First-principles data

According to r²SCAN+rVV10, free-standing wz-ZnO(101̄0) (bulk space group P6_3mc, thickness of 6 cation layers) (2×1 cell of area 34 Å², 2 O on each side replaced one-for-one with NH) (remark: not checked against measurements) has a surface stress component parallel to the 6.46 Å lattice vector (positive = tensile) of -2.27 N/m, a surface stress component perpendicular to the 6.46 Å axis (positive in tension) of -1.67 N/m and a shear surface stress along the 6.46 Å cell edge (absolute value) of 0.01 N/m.
According to r²SCAN ΔSCF, the In_Si–Cuᵢ complex in silicon-I (charge 0, atom: Si with 3 Si at 2.33 to 2.36 Å, 1 Cu at 2.41 Å and 1 In at 2.60 Å, 2.4 Å from the defect) (remark: such values missed their lab check; one k-point can split like atoms by about 0.3 eV; the frozen core may make Si's shifts 10 to 20% too large) has a ΔBE(Si 2p) vs. defect-free bulk of -0.29 eV, a Si 2p BE shift due to initial-state effects, relative to the perfect lattice of -0.20 eV and a final-state relaxation contribution to the Si 2p BE shift from the perfect-lattice value of -0.09 eV.